Computed values

Task: estimate the SevenNet-l3i5 (machine-learned potential) result for tetragonal intermetallic Ru2Co2CuAl5(1 0 1) (space group P4/mmm) (thickness t = 11.6 Å).
Answer: surface formation energy 2.26 J m-2

Task: estimate the DFT-HSE06 result for the (1 0 1) face of tetragonal Cu2ZnCl4 (copper zinc chloride) (space group I-42m) (thickness t = 4.7 Å).
Answer: surface formation energy 0.07 J m-2

Q: What does DFT-r2SCAN give for the (0001) surface of TaGe2 (space group P6222) (11.2 Å film)?
A: The surface formation energy is 1.87 J m-2.

Q: What does DFT-PBEsol give for hcp Ni(11-20) (space group P6_3/mmc) (thickness t = 4.9 Å)?
A: The surface formation energy is 2.72 J m-2.
In experiments on Ni (Fm-3m), the mean surface energy is 2.28 J/m² (solid-vapor surface).

Q: What does r2SCAN+SOC give for the (1 1 0) face of tetragonal Hf4VN4 (hafnium vanadium nitride) (space group I4/m) (thickness t = 19.5 Å) (remark: doubtful: it includes the strain energy of another functional's geometry)?
A: The surface formation energy is 2.89 J m-2.

Q: What does vdW-DF-cx give for the (010) surface of Co2Pt2NiAl (space group C2/m) (3.7 Å film) (remark: doubtful: it includes the strain energy of another functional's geometry)?
A: The surface formation energy is 2.55 J m-2.

Task: estimate the SevenNet-l3i5 (machine-learned potential) result for the (001) surface of SrMgSn (space group Pnma) (8.7 Å film).
Answer: surface formation energy 0.51 J m-2

Task: estimate the MS1 result for tetragonal intermetallic Hf4IrAu(1 1 0) (space group P4/mmm) (thickness t = 4.6 Å) (remark: doubtful: it includes the strain energy of another functional's geometry).
Answer: surface formation energy 1.87 J m-2